the tetragonal W5Si3(0 0 1) surface was studied in r2SCAN meta-GGA, where its surface formation energy equals 2.4 J/m^2.
the orthorhombic AuPtMg(1 0 0) surface (Pnma, orthorhombic) was studied in r2SCAN meta-GGA, where its surface formation energy equals 1.3 J/m^2.
the Cu3Au-type Ir3V(2 2 1) surface was studied in GGA-PBE, where its surface formation energy equals 2.8 J/m^2.
the tetragonal Au2Th3Sr(1 1 0) surface (P4/mmm, tetragonal) was studied in r2SCAN meta-GGA, where its surface formation energy equals 1.0 J/m^2.
the monoclinic Cu4RbCsO3(0 0 1) surface (C2/m, monoclinic) was studied in r2SCAN+rVV10, where its surface formation energy equals 0.3 J/m^2.
the tetragonal Th3GeS2(0 0 1) surface (I4/mmm, tetragonal) was studied in GGA-PBE, where its surface formation energy equals 0.8 J/m^2.
The (210) surface of BaPt (Pm-3m) was studied in r2SCAN+rVV10 (remark: perhaps lowered by a distortion), where its surface formation energy equals 0.8 J/m^2.
The (411) surface of Er5Pt3 (I4/mcm) was studied in r2SCAN meta-GGA, where its surface formation energy equals 1.0 J/m^2.